Computed values

According to DFT-PBEsol, ZnScLa2 (P4mm) (remark: doubtful) has a resistivity at 300 K of 101.6 μΩ cm.
At the DFT-PBEsol level, GaIr3La2 (R-3m) shows a resistivity at 300 K of 34.7 μΩ cm.
According to DFT-PBEsol, AlAg (Cmme) has a resistivity at 300 K of 10.2 μΩ cm.
At the DFT-PBEsol level, CuLaSb (P63/mmc) shows a resistivity at 300 K of 85.5 μΩ cm.
According to DFT (r2SCAN), Rh2PtIn (I4/mmm) has a resistivity at 300 K of 58.7 μΩ cm.
At the DFT-PBEsol level, TaMoAs2 (Imm2) shows a resistivity at 300 K of 25.0 μΩ cm.
According to DFT (r2SCAN), Al4CuMo (P4/mmm) has a resistivity at 300 K of 23.4 μΩ cm.
At the DFT (r2SCAN) level, NiBaSi2 (R3m) shows a resistivity at 300 K of 40.5 μΩ cm.
According to DFT (r2SCAN), hcp Al (P63/mmc) has a resistivity at 300 K of 2.5 μΩ cm. Experiment gives Al (fcc, Fm-3m) a resistivity of 2.67 μΩ cm (293 K).
According to DFT-PBEsol, VW (Amm2) has a resistivity at 300 K of 9.8 μΩ cm.
According to DFT (r2SCAN), Ba4SbP (P4/mmm) (on the lattice of Ba4AsP) has a resistivity at 300 K of 70.7 μΩ cm.
At the DFT-PBEsol level, WTaMoRu (P4mm) shows a resistivity at 300 K of 52.5 μΩ cm.
According to DFT (r2SCAN), MoWTiSi6 (Fmm2) has a resistivity at 300 K of 20.4 μΩ cm.
At the DFT-PBEsol level, MnP-type NiSi (Pnma) (-1% uniaxial strain along [001]) shows a resistivity at 300 K of 8.5 μΩ cm. As measured, unstrained NiSi (Pnma) has a resistivity of 14 μΩ cm.
According to DFT-PBEsol, GaBa2 (I4/mmm) has a resistivity at 300 K of 35.4 μΩ cm.
According to DFT (r2SCAN), ZrVC (C2/m) (on the lattice of ZrTiC) has a resistivity at 300 K of 86.5 μΩ cm.